Computed values

compound & space group & lab value & method & result \\
\hline
orthorhombic Bi2Co4O9 & Pbam & - & r2SCAN+U & crystallographic density Dx 7.15 g/cc; E_hull (compound itself excluded from the hull) 61 meV/atom \\
monoclinic Co4Mn5O10 & Cc & - & r2SCAN+U & crystallographic density Dx 4.93 g/cc; E_hull (compound itself excluded from the hull) 69 meV/atom \\
AgMg4V3O12 & I-42d & - & r2SCAN meta-GGA & crystallographic density Dx 3.98 g/cc; E_hull (compound itself excluded from the hull) 7 meV/atom; cohesive energy per atom 5.51 eV atom⁻¹ \\
monoclinic CdAs4 & P21/c & - & r2SCAN+rVV10 & crystallographic density Dx 5.68 g/cc; cohesive energy per atom 2.79 eV atom⁻¹; DOS at the Fermi level 0.013 per eV per atom \\
tetragonal Sc2O2Te & I4/mmm & - & r2SCAN meta-GGA & crystallographic density Dx 5.11 g/cc; E_hull (compound itself excluded from the hull) 47 meV/atom; cohesive energy per atom 6.21 eV atom⁻¹ \\
orthorhombic CsHgSb & Cmcm & - & r2SCAN+rVV10 & crystallographic density Dx 5.78 g/cc; E_hull (compound itself excluded from the hull) 82 meV/atom; cohesive energy per atom 1.83 eV atom⁻¹ \\
wurtzite ZnSe & P63mc & density 5.26 g/cm³ (wurtzite, 300 K); ZnSe (F-43m): cohesive energy 124.5 kcal/mol & r2SCAN+rVV10 & crystallographic density Dx 5.34 g/cc; E_hull (compound itself excluded from the hull) -490 meV/atom; cohesive energy per atom 3.02 eV atom⁻¹ \\
trigonal K2SnNb3O9 & P3m1 & - & r2SCAN meta-GGA & crystallographic density Dx 5.25 g/cc; E_hull (compound itself excluded from the hull) 62 meV/atom; cohesive energy per atom 5.89 eV atom⁻¹; DOS at the Fermi level 0.19 per eV per atom \\